When C<sub>9</sub>H<sub>8</sub>ClN<sub>9</sub>O<sub>6</sub> in #2 is calculated with r2SCAN+rVV10, the carbon 2p occupation number per atom is 2.4, the band center ε_2p − E<sub>VBM</sub> of occupied C states is -5.57 eV, the hydrogen 1s occupation number per atom is 0.6, the band center ε_1s − E<sub>VBM</sub> of occupied H states is -7.00 eV, the oxygen 2p occupation number per atom is 4.3 and the band center ε_2p − E<sub>VBM</sub> of occupied O states is -4.00 eV.

When Cs<sub>3</sub>Sc<sub>2</sub>PuTe<sub>6</sub> (cesium scandium plutonium telluride) in #12 is calculated with r2SCAN+rVV10, the cesium 5p occupation number per atom is 6.0, the band center ε_5p − E<sub>VBM</sub> of occupied Cs states is -9.17 eV, the scandium 3d occupation number per atom is 1.6, the band center ε_3d − E<sub>VBM</sub> of occupied Sc states is -2.03 eV, the plutonium 6d occupation number per atom is 2.1 and the plutonium 5f occupation number per atom is 5.4.

When the potassium copper silver arsenide K₄CuAgAs₂ in C2/m is calculated with r2SCAN+rVV10, the potassium 3p occupation number per atom is 6.0, the band center ε_3p − E<sub>VBM</sub> of occupied K states is -14.70 eV, the copper 3d occupation number per atom is 9.8, the band center ε_3d − E<sub>VBM</sub> of occupied Cu states is -1.89 eV, the silver 4d occupation number per atom is 9.8 and the band center ε_4d − E<sub>VBM</sub> of occupied Ag states is -4.23 eV.

We ran r2SCAN on SrSeO<sub>4</sub> in #64 and found that its selenium 4p occupation number per atom is 1.4, its band center ε_4p − E<sub>VBM</sub> of occupied Se states is -5.03 eV, its oxygen 2p occupation number per atom is 5.0 and its band center ε_2p − E<sub>VBM</sub> of occupied O states is -1.87 eV.

When Sc<sub>2</sub>Ga<sub>2</sub>Al intermetallic in #127 is calculated with r2SCAN, the scandium 3d occupation number per atom is 1.8, the barycentre of the filled part of the Sc 3d band referenced to the Fermi energy is -1.62 eV, the gallium 4s occupation number per atom is 1.1, the barycentre of the filled part of the Ga 4s band referenced to the Fermi energy is -6.82 eV, the gallium 4p occupation number per atom is 2.5 and the barycentre of the filled part of the Ga 4p band referenced to the Fermi energy is -2.72 eV.

We ran r2SCAN on UCuAsN in #129 and found that its uranium 6d occupation number per atom is 2.0, its barycentre of the filled part of the U 6d band referenced to the Fermi energy is -4.40 eV, its uranium 5f occupation number per atom is 2.8, its barycentre of the filled part of the U 5f band referenced to the Fermi energy is -1.60 eV, its copper 3d occupation number per atom is 9.7 and its barycentre of the filled part of the Cu 3d band referenced to the Fermi energy is -3.29 eV.

We ran r2SCAN on Ti<sub>4</sub>CoIn<sub>3</sub> intermetallic in #123 and found that its indium 5p occupation number per atom is 2.5 and its barycentre of the filled part of the In 5p band referenced to the Fermi energy is -3.15 eV.

When Cs<sub>4</sub>Pa<sub>3</sub>Si<sub>4</sub>O<sub>17</sub> in #12 is calculated with r2SCAN, the silicon 3p occupation number per atom is 0.9, the barycentre of the filled part of the Si 3p band referenced to the Fermi energy is -7.52 eV, the oxygen 2p occupation number per atom is 4.9 and the barycentre of the filled part of the O 2p band referenced to the Fermi energy is -5.69 eV.

We ran r2SCAN on CrCo<sub>5</sub>Ir<sub>6</sub> intermetallic in #71 and found that its chromium 3d occupation number per atom is 5.0, its barycentre of the filled part of the Cr 3d band referenced to the Fermi energy is -2.45 eV, its cobalt 3d occupation number per atom is 7.6, its barycentre of the filled part of the Co 3d band referenced to the Fermi energy is -2.79 eV, its iridium 5d occupation number per atom is 8.0 and its barycentre of the filled part of the Ir 5d band referenced to the Fermi energy is -3.46 eV.

We ran r2SCAN+rVV10 on C<sub>14</sub>H<sub>24</sub>Cu<sub>2</sub>O<sub>22</sub> in #2 and found that its oxygen 2p occupation number per atom is 4.8 and its band center ε_2p − E<sub>VBM</sub> of occupied O states is -4.09 eV.

We ran r2SCAN on K2TiF8 in C2/m and found that its potassium 3p occupation number per atom is 6.0, its band center ε_3p − E<sub>VBM</sub> of occupied K states is -9.14 eV, its titanium 3d occupation number per atom is 1.8, its band center ε_3d − E<sub>VBM</sub> of occupied Ti states is -2.31 eV, its fluorine 2p occupation number per atom is 5.4 and its band center ε_2p − E<sub>VBM</sub> of occupied F states is -1.43 eV.

We ran r2SCAN on Ba<sub>4</sub>Ti<sub>3</sub>O<sub>10</sub> (barium titanium oxide) in #139 and found that its barium 5p occupation number per atom is 5.9, its band center ε_5p − E<sub>VBM</sub> of occupied Ba states is -10.36 eV, its titanium 3d occupation number per atom is 2.0, its band center ε_3d − E<sub>VBM</sub> of occupied Ti states is -2.91 eV, its oxygen 2p occupation number per atom is 5.1 and its band center ε_2p − E<sub>VBM</sub> of occupied O states is -1.93 eV.

When MnAgAu<sub>6</sub> intermetallic in #38 is calculated with r2SCAN, the manganese 3d occupation number per atom is 5.4, the barycentre of the filled part of the Mn 3d band referenced to the Fermi energy is -3.78 eV, the silver 4d occupation number per atom is 9.9, the barycentre of the filled part of the Ag 4d band referenced to the Fermi energy is -4.78 eV, the gold 5d occupation number per atom is 9.8 and the barycentre of the filled part of the Au 5d band referenced to the Fermi energy is -4.45 eV.

When C6H4F2O in P212121 is calculated with r2SCAN+rVV10, the fluorine 2p occupation number per atom is 5.3 and the band center ε_2p − E<sub>VBM</sub> of occupied F states is -5.91 eV.

When K4TlMn3Br12 in Im-3m is calculated with r2SCAN+U+rVV10, the potassium 3p occupation number per atom is 6.0, the band center ε_3p − E<sub>VBM</sub> of occupied K states is -13.51 eV, the thallium 6s occupation number per atom is 1.6, the band center ε_6s − E<sub>VBM</sub> of occupied Tl states is -4.58 eV, the thallium 6p occupation number per atom is 1.2 and the manganese 3d occupation number per atom is 5.2.

We ran r2SCAN on La<sub>2</sub>Ni<sub>3</sub>InGe<sub>4</sub> (lanthanum nickel indium germanide) in #115 and found that its germanium 4p occupation number per atom is 2.9 and its barycentre of the filled part of the Ge 4p band referenced to the Fermi energy is -3.20 eV.